crystal; symmetry; case; theory; remark; result
Ga2S3; R-3c, no. 167; in the unit cell of In2S3; PET-OMat-S (machine-learned potential); -; wavenumber of the lowest-lying optical phonon at the Brillouin zone centre (negative if imaginary) -85.66 cm-1
SrSnBr4; P4/nmm, no. 129; at 1 gigapascals; optB88-vdW; -; V/N 29.5 Å^3/atom
Au2SnTe3; Imm2, no. 44; -; DFT-PBE; doubtful: it includes the strain energy of another functional's geometry; formation enthalpy -0.10 eV/atom
KLiSO; P3m1, no. 156; -; SevenNet-0 (machine-learned potential); without LO-TO splitting; highest Γ-point phonon frequency 814 cm-1